First-principles data

Cd2SnS2Se(11-20) surface [P3m1, #156], 9.9 Å thick film; DFT-r2SCAN; electron affinity 4.2 eV